First-principles data

- orthorhombic NaBe4P3 (space group Cmcm): r²SCAN+rVV10 net magnetic moment μ 0.0 μB/atom
- orthorhombic LiSrAs (space group Pnma): r²SCAN+rVV10 net magnetic moment μ 0.0 μB/atom
- orthorhombic CsSrPS4 (space group Pnma): r²SCAN+rVV10 net magnetic moment μ 0.0 μB/atom
- MgHf2N3 (space group R3m): PBEsol net magnetic moment μ 0.0 μB/atom
- orthorhombic BaCoTi2O6 (space group Pmmm): r²SCAN+U net magnetic moment μ 0.0 μB/atom
- triclinic BaIn2Te4 (space group P1): r²SCAN+rVV10 net magnetic moment μ 0.0 μB/atom
- tetragonal TeI4F2 (space group I4/mmm): rev-vdW-DF2 net magnetic moment μ 0.0 μB/atom
- CaAu2 (space group Imma): r²SCAN+rVV10 net magnetic moment μ 0.0 μB/atom
- monoclinic Cs2Sn2BrCl5 (space group Pc): r²SCAN+rVV10 net magnetic moment μ 0.0 μB/atom
- tetragonal calcium hydride fluoride (space group P4/nmm): r2SCAN net magnetic moment μ 0.0 μB/atom
- ZnIn2Te4 (space group P-42m): r²SCAN+rVV10 net magnetic moment μ 0.0 μB/atom
- cubic praseodymium hexaboride (space group Pm-3m): r2SCAN (remark: 4f moments left out) net magnetic moment μ 0.0 μB/atom
- tetragonal Zr3TaCN3 (space group P4/mmm): r2SCAN net magnetic moment μ 0.0 μB/atom
- Hf3AsSe3 (space group P63/m): PBEsol net magnetic moment μ 0.0 μB/atom
- ScTi2VC4 (space group R-3m): r2SCAN net magnetic moment μ 0.0 μB/atom
- trigonal Pt3Bi4Te2 (space group P31m): optB86b-vdW net magnetic moment μ 0.0 μB/atom
- tetragonal SrPd3As (space group P4mm): r2SCAN net magnetic moment μ 0.0 μB/atom
- cubic zinc cobaltite (space group Fd-3m): r²SCAN+U net magnetic moment μ 0.0 μB/atom
- hexagonal KNaSn (space group P63/mmc): PBEsol net magnetic moment μ 0.0 μB/atom
- tetragonal CoHg2 (space group P4/mmm): r2SCAN net magnetic moment μ 0.0 μB/atom
- orthorhombic Pd2PtSe2Br2 (space group Immm): r²SCAN+rVV10 net magnetic moment μ 0.0 μB/atom
- HoMgSiH (space group P4/nmm): r2SCAN (remark: 4f moments left out) net magnetic moment μ 0.0 μB/atom
- tetragonal NiAuAl4 (space group I41/amd): r2SCAN net magnetic moment μ 0.0 μB/atom
- monoclinic strontium metavanadate (space group C2/m): r2SCAN net magnetic moment μ 0.0 μB/atom